Si, rhenium interstitial, charge 0, spin 1/2, about D2 symmetry, nucleus: Si with 4 Si at 2.36 Å, 6.08 Å from the atom with the most spin, mean of 8 alike; PBEsol on HSE06 geometries (remark: not a gapped ground state in this method; sensitive to the k-mesh; the isotropic part lacks core polarization); A_iso(²⁹Si) -7.97 MHz; anisotropic ²⁹Si hyperfine constant b (A∥ = a + 2b) -0.39 MHz
beta-Si3N4 (P63/m), Mg on Si's site next to O on N's site, charge 0, spin 1/2, on the N site with 3 Si at a mean 1.74 Å, about C1 symmetry, nucleus: Si with 4 N at 1.72 to 1.74 Å, 1.74 Å from the atom with the most spin, the higher in isotropic coupling's size of 2 such; r2SCAN on HSE06 geometries (remark: the isotropic part lacks core polarization); A_iso(²⁹Si) 27.6 MHz; anisotropic ²⁹Si hyperfine constant b (A∥ = a + 2b) 0.23 MHz